Computed values

## Sc2InSe4 in Cmcm
r2SCAN results
volume: 23.8 Å³/atom

## GeO6Sn2 in P42/mnm, temperature: 300
Boltzmann equation in the hybrid HSE06 results
average κ_L at 300 K (HSE06, BTE): 29.14 W/(m·K)
smallest eigenvalue of κ_lat (HSE06, phonon BTE, T = 300 K): 27.22 W/(m·K)
ratio of largest to smallest principal lattice thermal conductivity at 300 K from the phonon Boltzmann equation at the HSE06 level: 1.21
mean relative phonon linewidth at 300 K (BTE, HSE06): 0.92 %
relative coherence contribution to the lattice thermal conductivity at 300 K (BTE, HSE06): 1.56 %